amorphous SiO2 with 4.1 OH per nm², C atom (in C7H9O2Si; bonded to H and 2 C; one of 5 alike) of the adsorbed product of the step O-SiPh(OMe)2* + H2O → O-SiPh(OH)(OMe)* + MeOH (earlier: SiPh(OMe)3 binds at O-H and loses OMe as MeOH), coverage 0.69 per nm²; r2SCAN ΔSCF on r2SCAN+rVV10 geometries (remark: not checked against measurements; one small patch, and a learned potential made the glass; the surface is metastable, as it has a lower form; the product may have lower forms); core-level C 1s binding-energy shift (relative to C bonded to H and 2 C in gaseous SiPh(OMe)3, 1.39 and 1.40 Å from its heavy neighbours) -0.27 eV; initial-state part of the C 1s shift (relative to C bonded to H and 2 C in gaseous SiPh(OMe)3, 1.39 and 1.40 Å from its heavy neighbours) 0.34 eV; final-state (screening) part of the C 1s shift (relative to C bonded to H and 2 C in gaseous SiPh(OMe)3, 1.39 and 1.40 Å from its heavy neighbours) -0.61 eV
Ru(0001)-p(2×2)-O (θ = 1/4, hcp sites), C atom (bonded to O and 2 C; one of 2 alike) of intact adsorbed acetylacetone (enol), adsorbate coverage of 0.99 per nm²; r2SCAN ΔSCF on r2SCAN+rVV10 geometries (remark: not checked against measurements); core-level C 1s binding-energy shift (relative to C bonded to O and 2 C in gaseous Hacac, 1.25, 1.43 and 1.50 Å from its heavy neighbours, after adding the adsorbate-free surface's work function) -1.79 eV; initial-state part of the C 1s shift (relative to C bonded to O and 2 C in gaseous Hacac, 1.25, 1.43 and 1.50 Å from its heavy neighbours, after adding the adsorbate-free surface's work function) 1.63 eV; final-state (screening) part of the C 1s shift (relative to C bonded to O and 2 C in gaseous Hacac, 1.25, 1.43 and 1.50 Å from its heavy neighbours, after adding the adsorbate-free surface's work function) -3.42 eV